First-principles data

Be substituting for Ru in hcp Ru [P63/mmc] (1 in 36) was studied in DFT (r2SCAN), where its DOS within ~0.4 eV of EF equals 0.806 states/eV per atom. Within DFT-PBEsol, the neutral K vacancy (V_K) (site 1 of 2) in Cl₆K₂SbTl [R3, no. 146] (30-atom simulation cell) (remark: doubtful: the moment doesn't fit the electron count, so bands are partly filled on this k-mesh) is found to have a calculated width of the largest electronic gap close to EF of 1.945 eV and a calculated HOMO-LUMO gap of 0.000 eV. Within DFT (r2SCAN), CdHgZnS3 [P21] is found to have a formation enthalpy of -0.68 eV atom⁻¹. CdNbO₆Ta [Cm, no. 8] was studied in DFT (LDA), where its calculated electronic band gap equals 3.42 eV. The (10-10) surface of Sc6PtSe2 [P-62m] (19.4 Å film) was studied in HSE12s, where its DOS within ~0.2 eV of EF equals 0.807 states/eV per atom. Within DFT-PBEsol, the Ge₆Mn₆Zr (10-11) surface [P6/mmm, no. 191] (7.7 Å thick film) is found to have a net magnetic moment μ of 0.98 Bohr magnetons per atom. Within HSE12, the CoSi₂Y₂ (010) surface [C2/m, no. 12] (4.1 Å thick film) is found to have a work function φ of 3.48 eV. The neutral N vacancy (V_N) (site 1 of 5) in C₃Hf₆N₅Zr₂ [Cm, no. 8] (48-atom simulation cell, with respect to the elemental phases) was studied in r2SCAN+D3(BJ) (remark: doubtful: it includes the strain energy of another functional's geometry), where its formation energy equals 3.78 eV.